Computed values

At the HSE06 level, B incorporated on the Ga sublattice neighboring a Ga vacancy defect in GaN (charge -1, spin 1, about C1 symmetry, nucleus: Ga with 4 N at 1.92 to 1.96 Å, 5.26 Å from the atom with the most spin) (remark: the isotropic part lacks core polarization) shows an A_iso(⁶⁹Ga) of -49.5 MHz and a ⁶⁹Ga anisotropic hyperfine parameter b (A∥ = a + 2b) of 0.46 MHz.